First-principles data

Task: estimate the DFT-HSE06 result for the (1 0 0) surface of Pd₂Au₃Sn₂ (#12) (4.6 Å thick film).
Answer: mean density of states in a window of roughly ±0.2 eV centred on E_F 0.414 states/eV per atom

Task: estimate the DFT-r2SCAN result for the (1 1 0) surface of TiIrCoSi (#216) (4.2 Å thick film) (remark: not the ground state).
Answer: mean density of states in a window of roughly ±0.2 eV centred on E_F 0.612 states/eV per atom, spin polarisation in the vicinity of the Fermi level 16.32 % and maximum site-projected spin moment 1.254 Bohr magnetons

Q: What does HSE12 give for the (10-10) surface of NiAs-type AlP (15.5 Å thick film)?
A: The mean density of states in a window of roughly ±0.2 eV centred on E_F is 0.078 states/eV per atom.

Task: estimate the DFT-HSE06 result for the (1 1 0) surface of Ir₂ZnGa (#123) (8.5 Å thick film).
Answer: mean density of states in a window of roughly ±0.2 eV centred on E_F 0.340 states/eV per atom

Task: estimate the DFT-PBEsol result for the (0 0 1) surface of Hf₂CrN₃ (#139) (19.7 Å thick film).
Answer: mean density of states in a window of roughly ±0.2 eV centred on E_F 0.358 states/eV per atom, spin polarisation in the vicinity of the Fermi level 6.38 % and maximum site-projected spin moment 2.335 Bohr magnetons

Q: What does PBEsol+SOC give for Mg₃VRh₄ (#123)?
A: The mean density of states in a window of roughly ±0.2 eV centred on E_F is 0.679 states/eV per atom, the maximum site-projected spin moment is 0.276 Bohr magnetons and the maximum absolute local orbital moment is 0.005 Bohr magnetons.

Q: What does DFT-r2SCAN give for the (1 0 0) surface of Pt₅Ni₄ (#12) (8.0 Å thick film)?
A: The mean density of states in a window of roughly ±0.2 eV centred on E_F is 0.817 states/eV per atom, the spin polarisation in the vicinity of the Fermi level is -45.06 % and the maximum site-projected spin moment is 1.132 Bohr magnetons.

Task: estimate the DFT-PBEsol result for the (0 1 0) surface of Sc₆SiSe₃S₂ (#12) (16.8 Å thick film).
Answer: mean density of states in a window of roughly ±0.2 eV centred on E_F 0.535 states/eV per atom

Q: What does DFT-r2SCAN give for the (010) surface of RhCoCuAl3 (Amm2) (6.2 Å film)?
A: The mean density of states in a window of roughly ±0.2 eV centred on E_F is 0.382 states/eV per atom.

Q: What does DFT (LDA) give for the (1 0 0) surface of In₂AlSb₃ (#36) (8.9 Å thick film)?
A: The mean density of states in a window of roughly ±0.2 eV centred on E_F is 0.437 states/eV per atom.

Q: What does HSEsol give for a film with its surfaces parallel to the (110) planes of RhCu₄Al₅ (approximately 9 Å thick, {310} in cubic notation, with nickel replacing the outermost copper)?
A: The mean density of states in a window of roughly ±0.2 eV centred on E_F is 0.326 states/eV per atom.

Task: estimate the r2SCAN-L result for the (1 0 1) surface of Mg₄La₃ (#139) (10.3 Å thick film).
Answer: mean density of states in a window of roughly ±0.2 eV centred on E_F 1.130 states/eV per atom

Q: What does r2SCAN-L give for RuAl8 (I4/mmm)?
A: The mean density of states in a window of roughly ±0.2 eV centred on E_F is 0.424 states/eV per atom.

Task: estimate the DFT-HSE06 result for Ag₂Sn (#139).
Answer: mean density of states in a window of roughly ±0.2 eV centred on E_F 0.274 states/eV per atom

Task: estimate the DFT-HSE06 result for the (0 0 1) surface of HfTi₂V₂N₅ (#139) (10.6 Å thick film).
Answer: mean density of states in a window of roughly ±0.2 eV centred on E_F 0.489 states/eV per atom

Task: estimate the DFT-HSE06 result for the (10-10) surface of Hf2Si (P-62m) (18.8 Å film).
Answer: mean density of states in a window of roughly ±0.2 eV centred on E_F 0.437 states/eV per atom

Task: estimate the DFT (LDA) result for the (001) surface of Mg2Y6C (C2/m) (22.7 Å film).
Answer: mean density of states in a window of roughly ±0.2 eV centred on E_F 1.339 states/eV per atom

Task: estimate the DFT-PBEsol result for the (110) surface of VWMoRu (F-43m) (4.3 Å film).
Answer: mean density of states in a window of roughly ±0.2 eV centred on E_F 0.981 states/eV per atom

Q: What does DFT-PBEsol give for the (110) surface of MgLaAgIn (F-43m) (10.3 Å film) (remark: doubtful)?
A: The mean density of states in a window of roughly ±0.2 eV centred on E_F is 0.660 states/eV per atom.

Task: estimate the DFT-r2SCAN result for the (0 1 0) surface of InPd₄Sb₃ (#44) (11.2 Å thick film).
Answer: mean density of states in a window of roughly ±0.2 eV centred on E_F 0.612 states/eV per atom

Q: What does DFT-HSE06 give for UAu₂Al₂ (#67) (remark: not the ground state)?
A: The mean density of states in a window of roughly ±0.2 eV centred on E_F is 0.451 states/eV per atom, the spin polarisation in the vicinity of the Fermi level is 11.44 % and the maximum site-projected spin moment is 2.741 Bohr magnetons.

Task: estimate the r2SCAN+SOC result for the (10-10) surface of YScPd (#189) (18.3 Å thick film).
Answer: mean density of states in a window of roughly ±0.2 eV centred on E_F 1.122 states/eV per atom

Task: estimate the HSEsol result for a film with its surfaces parallel to the (100) planes of MgZrSb (~11 Å thick, indexed on the ordered crystal's axes).
Answer: mean density of states in a window of roughly ±0.2 eV centred on E_F 0.326 states/eV per atom

Q: What does optB88-vdW give for the (0001) surface of WCuAl (#151) (10.6 Å thick film)?
A: The mean density of states in a window of roughly ±0.2 eV centred on E_F is 0.697 states/eV per atom.